{"formula": "LaMgNi₂Ga₂", "sg": "P3̄m1", "xc": "PBEsol", "ΔEf [eV/atom]": -0.5}
{"formula": "NaCa₂PO", "sg": "P4/mmm", "xc": "MACE-MPA-0+D3(BJ) (machine-learned potential)", "ΔEf [eV/atom]": -1.8}
{"formula": "Zr₄NiCu₃", "sg": "P4/mmm", "xc": "PBEsol", "ΔEf [eV/atom]": -0.2}
{"formula": "CuIn3P2S2", "sg": "P-4m2", "xc": "SevenNet-l3i5 (machine-learned potential)", "ΔEf [eV/atom]": -0.4}
{"formula": "TiZrSn₂As₂", "sg": "P4mm", "xc": "HSE06", "ΔEf [eV/atom]": -0.4}
{"formula": "Ta₂TiGeSi₅", "sg": "C2", "xc": "LAK", "remark": "doubtful: it includes the strain energy of another functional's geometry", "ΔEf [eV/atom]": -0.3}
{"formula": "vacancy-ordered double perovskite Cs₂PbCl₆", "xc": "r2SCAN", "ΔEf [eV/atom]": -1.6}
{"formula": "Au₂SnS₂Se", "sg": "Cmc2₁", "xc": "r²SCAN+rVV10", "ΔEf [eV/atom]": -0.2}